DFT results

MgIn2ZrN4 (space group I-42m)
functional: PBEsol
remark: without LO-TO splitting
highest zone-center phonon: 681 cm⁻¹

dolomite-type BaB<sub>2</sub>SnO<sub>6</sub>
functional: PET-MAD-S 1.6 (machine-learned potential)
volume: 12.9 Å³ per atom

Rb<sub>2</sub>Ag<sub>2</sub>ThO<sub>4</sub> (space group C2/m, #12)
functional: HSE12
volume: 19.7 Å³ per atom

Pd<sub>2</sub>Au (space group Immm, #71)
functional: MS1
remark: doubtful: it includes the strain energy of another functional's geometry
energy relative to the I4/mmm structure: -4.21 meV/atom

Ru5Ni (space group P-6m2)
functional: MACE-MPA-0 (machine-learned potential)
shear modulus (Hill average): 173.0 GPa
Young's modulus (Hill average): 436.2 GPa
elastic constant C11: 588.0 GPa
elastic constant C12: 187.8 GPa
elastic constant C13: 169.1 GPa
elastic constant C33: 514.2 GPa

KHg<sub>2</sub>InSe<sub>4</sub> (space group I222, #23)
functional: r2SCAN
calculated band gap: 1.68 eV

CsK<sub>4</sub>CuO<sub>2</sub>Se (space group P4/mmm, #123), -1.5% uniaxial strain along [001]
functional: PBEsol
remark: without LO-TO splitting
highest zone-center phonon: 645 cm⁻¹

ZrMoC<sub>2</sub> (space group R3m, #160)
functional: mBEEF
formation energy: -0.44 eV per atom

pyrite-type PbO<sub>2</sub>
functional: CAM-B3LYP
calculated band gap: 2.43 eV
expt.: PbO2 (β, P42/mnm): optical gap = 1.7 eV

ordered Ba<sub>0.25</sub>Ca<sub>0.75</sub>S (space group Cmmm, #65)
functional: HSE06+BSE
refractive index at 589 nm with excitons: 2.416

Cd<sub>2</sub>Be<sub>4</sub>S<sub>3</sub>Se<sub>3</sub> (space group P3m1, #156)
functional: LDA
calculated band gap: 1.84 eV

BiBr<sub>3</sub> (space group C2/m, #12)
functional: HSE06
calculated band gap: 3.45 eV

B19 NbPt, +0.8% uniaxial strain along [001]
functional: PBEsol
volume: 16.0 Å³ per atom

Al<sub>5</sub>P<sub>2</sub>As<sub>2</sub>Sb (space group R3m, #160)
functional: HSE06
electron effective mass: 0.32 electron masses

RbZnP (space group P4/nmm, #129)
functional: PBEsol
volume: 23.8 Å³ per atom

Ni2Ge (space group P63/mmc), +0.5% biaxial strain in the (11-20) plane
functional: PBEsol
remark: without LO-TO splitting
highest zone-center phonon: 300 cm⁻¹

C<sub>3</sub>IN (space group P2<sub>1</sub>/m, #11)
functional: HSE06+D3
lowest optical phonon at the zone centre (negative if imaginary): 21.93 cm⁻¹

KSeAsS (space group Cc, #9)
functional: SG4
formation energy: -0.57 eV per atom

NiCo<sub>4</sub>Pd (space group P2/m, #10)
functional: PBEsol
longitudinal speed of sound in a polycrystal: 6.203 km/s
transverse speed of sound in a polycrystal: 3.369 km/s
elastic Debye temperature: 500.1 K

SiO<sub>2</sub> (space group C222<sub>1</sub>, #20), at 4 GPa
functional: LDA
calculated band gap: 5.71 eV
expt.: SiO2 (phase not stated) at ambient pressure: band gap = 9.0 eV (300 K)

K2Li2ThO4 (space group C2/m)
functional: r2SCAN
static dielectric constant: 10.0

CrRh<sub>2</sub> (space group P6<sub>3</sub>/mmc, #194)
functional: r2SCAN
lattice constant a: 2.652 Å
lattice constant c: 12.82 Å
density: 10.97 g/cm³
mean distance to the nearest neighbour: 2.521 Å
shortest distance from Cr to its first shell of neighbours: 2.521 Å
longest distance from Cr to its first shell of neighbours: 2.652 Å

BeMn<sub>4</sub>Se<sub>2</sub>Te<sub>3</sub> (space group Cm, #8), on the lattice of BeCd4Se2Te3
functional: HSE06
remark: without LO-TO splitting
highest zone-center phonon: 430 cm⁻¹

Ag<sub>2</sub>H<sub>6</sub>P<sub>2</sub>IBr (space group Pm, #6)
functional: optB88-vdW
calculated smallest direct gap: 2.274 eV